DFT results

compound, symmetry, system, functional, formation energy from the elements [eV/atom]
lead zirconate, "I4/m, #87", -, SevenNet-l3i5 (machine-learned potential), -2.40
Ag12Sn3Sb, "Pmm2, #25", -, r2SCAN, 0.02
Pd2CoNiSn2Si2, "Pm, #6", -, PBE, -0.28
LiInO2, P63/mmc, -, vdW-DF-C09, -1.77
Ag3Ni3CrO8, R-3m, -, PBE+U, -1.03
HfWSe4, -, sheet, PBEsol, -0.74
cubic lead hafnate, "Pm-3m, #221", -, TPSS, -2.60
Gd3CuSiS7, "P63, #173", -, PBE+U, -1.81